crystal	space group	system	experimental value	theory	remark	result
tetragonal CaMg14Zr	P4/mmm	neutral Zr-on-Mg antisite (Zr_{Mg}) (site 1 of 5), 32-atom cell, μ_i = μ_i(pure element)	-	HSE06	doubtful: it includes the strain energy of another functional's geometry	E_form 0.0 eV
orthorhombic Ca3FeN3	Cmcm	(001) surface plane, d_slab = 7.4 Å	-	MS1	-	largest atomic spin magnetic moment 2.280 μB
2H-SnS2	P-3m1	sheet, 5 layers	SnS2 (P-3m1): electron affinity 4.2 eV	HSE06@PBE	-	electron affinity 5.0 eV
Cu2HgSnTe4	I-42m	Pb substituting for Cu, 25% Pb	-	r²SCAN	-	lattice parameter a 6.485 Å; lattice constant c 12.64 Å; mean distance between the dopant and its 4 nearest neighbours 3.099 Å; relative change in mean atomic volume 9.744 %
Zr2MoB6	P6/mmm	Ti substituting for Zr, 1 in 12	-	PBEsol	-	D(E) averaged from about 0.4 eV below to about 0.4 eV above E_F 0.356 states/eV per atom; spin polarization near the Fermi level 3.26 %
orthorhombic GaAl7Sb7As	Pmm2	-	-	HSE06	-	theoretical energy gap 1.1 eV
MnBiSe2Br	Pnma	(001) surface, 12.7 Å film	-	r²SCAN	not the ground state	ionisation energy 4.5 eV
CaLaPt4In2	P-6m2	(11-20) surface, 9.2 Å film	-	PBEsol	doubtful	D(E) averaged from about 0.2 eV below to about 0.2 eV above E_F 0.434 states/eV per atom
UPd2S4	C2/c	P substituting for S, 1 in 16	-	PBEsol	-	theoretical energy gap between occupied and unoccupied states 0.000 eV
triclinic MgBi4O8	P1	substitutional Sn on the Bi site (Sn_{Bi}) (site 3 of 4), 1 out of 8	-	optB86b-vdW	doubtful: it includes the strain energy of another functional's geometry	ΔE_sub -1.8 eV
Hf9Zr6PSe20Te9	P31m	-	-	r²SCAN	-	D(E) averaged from about 0.4 eV below to about 0.4 eV above E_F 0.149 states/eV per atom
monoclinic barium indate (Ba2In2O5)	C2/c	substitutional Ge on the In site (Ge_{In}), 1 out of 8	-	r2SCAN+rVV10	-	ΔE_sub 0.2 eV
Sb4Se3Te3	Immm	(001) surface, 10.8 Å film	-	HSE06	doubtful	D(E) averaged from about 0.2 eV below to about 0.2 eV above E_F 0.296 states/eV per atom
trigonal Ru2RhAl3	P-3m1	(10-10) surface plane, d_slab = 14.6 Å	-	HSE12s	-	work function 4.4 eV
ZrRhAs	P-62m	(10-10) surface, 11.5 Å film	-	HSEsol	doubtful: the cell's symmetry or starting geometry may have kept it from a lower structure	work function 3.5 eV
monoclinic CaNbSi2O7	C2	neutral O self-interstitial (O_{i}), 33-site supercell	-	r2SCAN+SOC	-	D(E) averaged from about 0.4 eV below to about 0.4 eV above E_F 0.382 states/eV per atom